DFT results

- ZrTiTa₂Si₈ (space group Amm2), Ti_Si⁰ (next to 4 Si, 2 Ta and 2 Ti), 36-site supercell: PBEsol (remark: doubtful: it relaxed to a cell whose proportions differ from the given one's by over 8%) near-Fermi-level density of states (DOS, window half-width ≈ 0.4 eV) 0.427 states/eV per atom
- CdHg2Te3 (space group F222): HSE06 near-Fermi-level density of states (DOS, window half-width ≈ 0.2 eV) 0.317 states/eV per atom
- NaLiC2N2 (space group Pmc21): LDA (remark: doubtful: it includes the strain energy of another functional's geometry) E_form -0.2 eV atom⁻¹
- MgSc₆HfN₈ (space group C2/m), V_Sc⁰ (site 1 of 3), 48-site supercell: r2SCAN average nearest-neighbor outward relaxation at the defect site 0.141 Å, largest displacement of a host atom 0.155 Å
- Ba₄Sr₂AlGaO₂ (space group I4/mmm): PBEsol atomic volume 29 Å³/atom
- NbS (space group P3m1): MS-B86bl near-Fermi-level density of states (DOS, window half-width ≈ 0.4 eV) 0.594 states/eV per atom
- HgZn2STeSe (space group Cm): r2SCAN (remark: doubtful: it includes the strain energy of another functional's geometry) excess enthalpy over a mechanical mixture of P3m1 HgZn₂SSe₂ and P3m1 HgZn₂STe₂ 4.881 meV/atom
- Ga₂Al₂AsSb₃ (space group P3m1), V_Sb⁰ (next to 1 Al and 3 Ga), 32-atom supercell, elemental reference states: r²SCAN+SOC (remark: doubtful: it includes the strain energy of another functional's geometry) E_form 3.2 eV
- V2WMo2 (space group R-3m), (0001) surface, 17.7 Å film: HSE06 calculated bandgap 0.0 eV
- Ag4Al3, (100) film, about 11 Å thick ({211} on the underlying cubic axes), with Hg for the outermost Ag: r2SCAN calculated bandgap 0.0 eV
- Co₂Pt₆Ni (space group Fmmm), (010) surface, slab thickness = 11.2 Å: r2SCAN E_vac − E_F 5.4 eV
- Mg2Si (space group Fm-3m), Pd substituting for Mg, 1 in 32: PBEsol substitution energy E_sub 0.2 eV